compound; symmetry; system; method; remark; result
FeSb2; I4/mcm; Cr substituting for Fe, 1 in 8; PBEsol; -; "electronic density of states near the Fermi level (within about 0.4 eV) 0.802 states/eV per atom; electron spin polarization in an energy window around EF 5.52 %; total magnetic moment per cell 0.574 μB; largest atomic spin magnetic moment 1.912 μB"
Cu2TeSe; P3m1; -; PBE+D3(BJ); -; electronic density of states near the Fermi level (within about 0.4 eV) 0.342 states/eV per atom
indium manganese iron oxide (In2MnFeO6); P-6m2; point defect Cl_O (next to 1 Fe and 3 In), with 16.7% chlorine; PBEsol+U; "not the ground state; doubtful"; "electronic density of states near the Fermi level (within about 0.4 eV) 0.189 states/eV per atom; electron spin polarization in an energy window around EF 18.55 %"
zirconium tantalum selenide (ZrTaSe4); -; 2D slab; LDA; -; electronic density of states near the Fermi level (within about 0.4 eV) 0.424 states/eV per atom
Ca-Pb-Sn compound CaPbSn2; P2/m; -; PBE; doubtful; electronic density of states near the Fermi level (within about 0.4 eV) 0.470 states/eV per atom
Ge3SiC; Cm; -; GFN1-xTB (tight binding); -; "electronic density of states near the Fermi level (within about 0.4 eV) 0.082 states/eV per atom; mixing energy relative to Ge3Si2 and Ge3C2 in the Cm structure -34.04 meV atom⁻¹"
Fe2PCl; -; point defect Si_P in a sheet, with 25% silicon; PBEsol; -; "electronic density of states near the Fermi level (within about 0.4 eV) 0.740 states/eV per atom; electron spin polarization in an energy window around EF -14.87 %"
WMoGeSi3; Cm; As substituting for Ge, 25% As; SCAN; -; electronic density of states near the Fermi level (within about 0.4 eV) 0.150 states/eV per atom
Nb-Rh-Cu-Al compound Nb2Rh5Cu2Al5; P4mm; point defect Sn_Al (site 4 of 5), with 20% tin; r²SCAN; doubtful: the average over energy may be far from the value at the Fermi level itself, and can even change the other way; electronic density of states near the Fermi level (within about 0.4 eV) 0.428 states/eV per atom
copper titanium sulfide (CuTi2S4); I41/amd; -; PBEsol; doubtful; electronic density of states near the Fermi level (within about 0.4 eV) 0.458 states/eV per atom
magnesium gallium antimonide (Mg6GaSb); Pmm2; -; PBEsol; -; electronic density of states near the Fermi level (within about 0.4 eV) 0.437 states/eV per atom
Mg2Y Laves phase; -; neutral point defect Va_Y, supercell of 36 atoms; r²SCAN+rVV10; -; electronic density of states near the Fermi level (within about 0.4 eV) 0.945 states/eV per atom
magnesium plumbide (Mg2Pb); P-3m1; -; r²SCAN; -; electronic density of states near the Fermi level (within about 0.4 eV) 0.358 states/eV per atom
Pt5SbSi; P4/mmm; point defect Ir_Pt (11-fold site), with 20% iridium; r²SCAN+rVV10; -; electronic density of states near the Fermi level (within about 0.4 eV) 0.256 states/eV per atom
AgCuAl2; Pmmm; -; PBEsol; -; electronic density of states near the Fermi level (within about 0.4 eV) 0.307 states/eV per atom
B20 NiSi; P213; -; rSCAN; -; electronic density of states near the Fermi level (within about 0.4 eV) 0.322 states/eV per atom
CuO; P42/mmc; neutral Cu vacancy, 32-atom cell; PBE; -; electronic density of states near the Fermi level (within about 0.4 eV) 0.547 states/eV per atom
yttrium nickel silicide (YNi2Si2); I4/mmm; point defect Cu_Ni, with 10% copper; LDA; -; electronic density of states near the Fermi level (within about 0.4 eV) 0.539 states/eV per atom
HfTiC2; R-3m; -; optB88-vdW; -; electronic density of states near the Fermi level (within about 0.4 eV) 0.157 states/eV per atom
Ca-Ag compound CaAg; Cmcm; -; PBE+D3(BJ); -; electronic density of states near the Fermi level (within about 0.4 eV) 0.557 states/eV per atom
zirconium titanium nitride (ZrTi2N3); I4/mmm; point defect Hf_Ti, 1 in every 10 substituted; r²SCAN; -; electronic density of states near the Fermi level (within about 0.4 eV) 0.391 states/eV per atom
GeSiC; P3m1; -; r²SCAN; -; electronic density of states near the Fermi level (within about 0.4 eV) 0.176 states/eV per atom
Mo2Cr2CN3; P3m1; point defect W_Mo (next to 3 C and 3 N), with 25% tungsten; LDA; -; electronic density of states near the Fermi level (within about 0.4 eV) 0.508 states/eV per atom
aluminum hafnium carbide (Al4Hf3C6); R-3m; -; PBEsol; -; electronic density of states near the Fermi level (within about 0.4 eV) 0.141 states/eV per atom
Th-Ir-Ga compound ThIrGa; P31m; -; r²SCAN; -; electronic density of states near the Fermi level (within about 0.4 eV) 0.593 states/eV per atom
molybdenum disilicide (MoSi2); Fmmm; -; AM05; -; electronic density of states near the Fermi level (within about 0.4 eV) 0.126 states/eV per atom
Zn-Pb compound Zn3Pb; Pm-3m; -; RPBE; -; "electronic density of states near the Fermi level (within about 0.4 eV) 0.406 states/eV per atom; G_VRH 13.23 GPa; E_VRH 36.59 GPa; Poisson's ratio (Voigt–Reuss–Hill average) 0.383; polycrystalline longitudinal sound velocity 2.902 km s⁻¹; speed of sound (shear waves, polycrystal) 1.263 km s⁻¹"
lanthanum aluminum carbide (La3AlC); Pm-3m; -; LAK; -; electronic density of states near the Fermi level (within about 0.4 eV) 0.573 states/eV per atom
V2AlC MAX phase; P63/mmc; B substituting for C, 1 in 8; LDA; -; electronic density of states near the Fermi level (within about 0.4 eV) 0.544 states/eV per atom
W4Te3S5; -; 2D slab; PBEsol; -; "electronic density of states near the Fermi level (within about 0.4 eV) 0.236 states/eV per atom; alloy formation energy referenced to the corresponding WTe2 and WS2 sheets -31.86 meV atom⁻¹"
zirconium cobalt silicide (Zr4Co7Si6); Im-3m; -; r²SCAN; -; electronic density of states near the Fermi level (within about 0.4 eV) 0.513 states/eV per atom
CsCl-type LiHg; Pm-3m; -; PBE; -; electronic density of states near the Fermi level (within about 0.4 eV) 0.325 states/eV per atom